Within r2SCAN meta-GGA, Ti16C5N3 (space group Cm) is found to have a resistivity–mean free path product along the worst axis of 40.7 ×10⁻¹⁶ Ω m².